With GW (G0W0 from PBE), we obtain for zincblende BP a computed band gap of 1.98 eV. As measured, it has a band gap of 2.0 eV (298 K).